Computed values

PBEsol on HSE06 geometries gives a pair made of a substitutional Ba impurity at the Hf site and a F interstitial defect in monoclinic hafnium oxide (P21/c, monoclinic) (charge 0, spin 1/2, about C1 symmetry, nucleus: O with 3 Hf at 2.06 to 2.18 Å and 1 Ba at 2.52 Å, 4.79 Å from the atom with the most spin) (remark: a lower, rearranged state exists) an isotropic hyperfine interaction with the oxygen-17 nucleus of -4.41 MHz, an A_dip(¹⁷O) (A∥ = A_iso + 2A_dip) of -4.17 MHz, a quadrupolar coupling constant χ of oxygen-17 of 0.46 MHz and a site spin magnetisation (Voronoi-cell integration) of 0.027 electrons.
PBEsol on HSE06 geometries gives Ga on In's site next to Ga on In's site in bixbyite In2O3 (Ia-3) (charge +1, spin 1/2, on the In site with 6 O at a mean 2.18 Å and the In site with 6 O at a mean 2.19 Å, about C1 symmetry, nucleus: O with 4 In at 2.13 to 2.27 Å, 2.65 Å from the atom with the most spin) an isotropic hyperfine interaction with the oxygen-17 nucleus of -6.42 MHz, an A_dip(¹⁷O) (A∥ = A_iso + 2A_dip) of -21.6 MHz, a quadrupolar coupling constant χ of oxygen-17 of -1.51 MHz and a site spin magnetisation (Voronoi-cell integration) of 0.134 electrons.
r2SCAN on HSE06 geometries predicts that a pair made of a substitutional N impurity at the O site and a substitutional Na impurity at the Zn site in wurtzite zinc oxide (charge -1, spin 1/2, about C3v symmetry, nucleus: O with 4 Zn at 1.96 to 2.01 Å, 3.01 Å from the atom with the most spin, mean of 3 alike) (remark: in a test radical the isotropic part was over 25% off the all-electron value) has an isotropic hyperfine interaction with the oxygen-17 nucleus of -13.1 MHz and an A_dip(¹⁷O) (A∥ = A_iso + 2A_dip) of -4.89 MHz.
r2SCAN on HSE06 geometries predicts that Al on Ti's site next to Ga on Ti's site in rutile TiO2 (P42/mnm) (charge -1, spin 1/2, about C1 symmetry, nucleus: O with 3 Ti at 1.94 to 1.98 Å, 2.73 Å from the atom with the most spin, mean of 2 alike) (remark: this charge is never the stable one; in a test radical the isotropic part was over 25% off the all-electron value) has an isotropic hyperfine interaction with the oxygen-17 nucleus of -4.22 MHz and an A_dip(¹⁷O) (A∥ = A_iso + 2A_dip) of -4.59 MHz.